First-principles data

r²SCAN predicts that RuCo4Zr5 (P4/mmm) has a states at the Fermi level of 0.53 per eV per atom.

r²SCAN predicts that Bi2CuTi8 (C2/m) has a states at the Fermi level of 0.69 per eV per atom.

r²SCAN predicts that Sc3Cu2 (P4/mbm) has a states at the Fermi level of 0.98 per eV per atom.

r²SCAN predicts that GaTi2Zr (P4/mmm) has a states at the Fermi level of 0.57 per eV per atom.

r²SCAN gives Ti3InN (Pm-3m) a states at the Fermi level of 0.43 per eV per atom.

r²SCAN predicts that CaLaPdZn (Amm2) has a states at the Fermi level of 0.75 per eV per atom.

r²SCAN predicts that BiZn6Ag6 (Immm) has a states at the Fermi level of 0.26 per eV per atom.

r²SCAN predicts that Nb2Ga3Al4 (C2/m) has a states at the Fermi level of 0.35 per eV per atom.

r2SCAN+rVV10 gives Y5SiTe4 (I4/m) a states at the Fermi level of 0.48 per eV per atom.

r²SCAN gives CoGaAl (Pnma) a states at the Fermi level of 0.44 per eV per atom.

r²SCAN predicts that RuCrLaP2 (I-4m2) has a states at the Fermi level of 0.35 per eV per atom.

r2SCAN+rVV10 gives Bi2Sc3As (Fddd) a states at the Fermi level of 0.16 per eV per atom.

r²SCAN predicts that WVAsP (Pmn21) has a states at the Fermi level of 0.43 per eV per atom.

r²SCAN gives InAu6Ag (Amm2) a states at the Fermi level of 0.28 per eV per atom.

r²SCAN gives Ta13W3 (Amm2) a states at the Fermi level of 1.05 per eV per atom.

r²SCAN gives Al3MnTi4 (P4/mmm) a states at the Fermi level of 0.76 per eV per atom.